r2SCAN gives a (102) slab of Ga2SiS (I-42d, no. 122) a surface energy of 0.82 J m⁻².

r2SCAN gives Li2SnSe2Cl2 (R-3m, no. 166) a formation enthalpy of -1.29 eV/atom.

r2SCAN predicts that ordered AlSb0.5As0.5 (I-42d, no. 122) (temperature: 300) has a κL along c at room temperature (r2SCAN-BTE) of 40.73 W m-1 K-1 and an increase in κL from natural abundance to isotopically pure at room temperature in r2SCAN of 2.4 %.

HSE06 gives Lu2CrTh3O12 (Cm, no. 8) a calculated direct gap Eg^dir of 2.69 eV.

HSE06 gives Ca2PtH2 (I4/mmm) a magnetization M of 0.00 μB/atom.

r²SCAN+U, with HSE06's ε∞ gives monoclinic CuNb2O6 (P2_1/c, no. 14) a maximum zone-center phonon frequency with LO-TO splitting of 908 cm⁻¹ and a static birefringence Δn(0) of 1.71.

r2SCAN gives the (01-11) surface of Pt2Ga2Al (P3m1) a surface energy of 0.98 J m⁻².

strained cells' stresses (r²SCAN) gives K2TlGaSn4 (Cc, no. 9) (temperature: 600, bands: hse06, carriers: holes, doping: 19) a P-wave modulus (AMSET input) of 66 GPa.